First-principles data

Ti<sub>5</sub>Rh<sub>4</sub>Ru [P4/mmm]; OFR2; formation enthalpy: -0.74 eV/atom
Al<sub>5</sub>N<sub>2</sub>AsSb<sub>2</sub> [R3m]; HSE06 hybrid DFT (remark: doubtful: it relaxed to a cell whose proportions differ from the given one's by over 8%); formation enthalpy: -0.21 eV/atom
TiBaAs<sub>2</sub>O<sub>8</sub> [P-3m1]; r2SCAN+rVV10; formation enthalpy: -2.29 eV/atom
Nb<sub>2</sub>MgSi<sub>2</sub> [P4/mbm]; SOGGA; formation enthalpy: -0.54 eV/atom
Al2S2Te [I41md]; MS1; formation enthalpy: -0.98 eV/atom
BiCd<sub>6</sub>Ba<sub>2</sub>Sb [Amm2]; rMS-RPBEl (remark: doubtful: it includes the strain energy of another functional's geometry); formation enthalpy: -0.44 eV/atom
AuNb<sub>2</sub>Ta<sub>2</sub> [C2/m]; WC (remark: doubtful: it includes the strain energy of another functional's geometry); formation enthalpy: -0.03 eV/atom
stannite Cu2HgGeTe4 [I-42m]; DFT (PBEsol); formation enthalpy: -0.09 eV/atom
Y<sub>2</sub>SbO<sub>2</sub> [I4/mmm]; DFT (PBEsol); formation enthalpy: -2.79 eV/atom
NbReS3Se [P3m1]; SCAN+rVV10 (remark: doubtful: the cell isn't fully relaxed); formation enthalpy: -0.75 eV/atom
HgNa<sub>2</sub>GeTeSSe<sub>2</sub> [P1]; r2SCAN meta-GGA; formation enthalpy: -0.66 eV/atom
ZnY<sub>2</sub>Si [Amm2]; HSE06 hybrid DFT; formation enthalpy: -0.67 eV/atom
Zn<sub>2</sub>MgCaBa<sub>2</sub>Se<sub>6</sub> [C2/m]; SOGGA; formation enthalpy: -1.42 eV/atom
GaZn<sub>3</sub>Sr [I4mm]; PET-OMat-S (machine-learned potential); formation enthalpy: -0.29 eV/atom
Mn<sub>3</sub>MgSTe<sub>3</sub> [C2]; HSE06 hybrid DFT (remark: doubtful: it includes the strain energy of another functional's geometry); formation enthalpy: -0.82 eV/atom
MnFe2Co [I4/mmm]; r2SCAN meta-GGA (remark: doubtful: it relaxed to a cell whose proportions differ from the given one's by over 8%); formation enthalpy: 0.06 eV/atom
In<sub>2</sub>RhSc<sub>3</sub> [P4/mmm]; DFT (PBEsol); formation enthalpy: -0.66 eV/atom
HgZn3STe3 [R3m]; DFT-LDA (remark: doubtful: it includes the strain energy of another functional's geometry); formation enthalpy: -0.35 eV/atom
ZnRu<sub>3</sub>V<sub>2</sub> [P4/mmm]; r2SCAN meta-GGA; formation enthalpy: -0.37 eV/atom
AlGa<sub>4</sub>BAs<sub>6</sub> [P3m1]; PET-MAD-S 1.6 (machine-learned potential); formation enthalpy: -0.31 eV/atom
CoGe<sub>2</sub> [Pnnm]; mBEEF (remark: doubtful: it includes the strain energy of another functional's geometry); formation enthalpy: -0.05 eV/atom
Ga<sub>4</sub>Ca<sub>5</sub>SrAs<sub>8</sub> [C2]; DFT (PBEsol); formation enthalpy: -0.85 eV/atom
ZnGa2SnN4 [Pmm2]; PET-OMAD-S (machine-learned potential); formation enthalpy: -0.29 eV/atom
trigonal Bi2K2PbSn [P3m1, No. 156]; HSE06 hybrid DFT; formation enthalpy: -0.30 eV/atom
Mo<sub>2</sub>VHf<sub>2</sub> [R-3m]; DFT (PBEsol); formation enthalpy: 0.06 eV/atom
Ca2ZnAuN [P4/mmm]; SevenNet-l3i5 (machine-learned potential); formation enthalpy: -0.62 eV/atom
AlIn<sub>5</sub>P<sub>4</sub>Sb<sub>2</sub> [P3m1]; r2SCAN+D3(BJ)-ATM+SOC; formation enthalpy: -0.28 eV/atom
PbPtSbO<sub>6</sub> [P312]; r2SCAN meta-GGA; formation enthalpy: -1.11 eV/atom
ordered Ta<sub>2.5</sub>Nb<sub>1.5</sub>Pt [Amm2]; DFT (PBEsol); formation enthalpy: -0.22 eV/atom
Cu<sub>4</sub>CoFeTa<sub>2</sub> [Cmmm]; PET-OMat-S (machine-learned potential); formation enthalpy: 0.01 eV/atom
Pt<sub>2</sub>Na<sub>2</sub>P<sub>2</sub>SO<sub>7</sub> [Cm]; WC; formation enthalpy: -1.47 eV/atom
Hf3VSi4 [Pmmm]; PET-OMat-S (machine-learned potential); formation enthalpy: -0.37 eV/atom